When CaO(100) on BeSiN2(010) is calculated with r2SCAN+rVV10, the work of separation is 2.45 J/m², the shortest distance across is 1.76 Å and the interface dipole is -3.87 eV.